Computed values

[GGA-PBEsol] VCo4Ni3Si4 (space group Pm): mean distance from the V site to its 13 nearest neighbours = 2.539 Å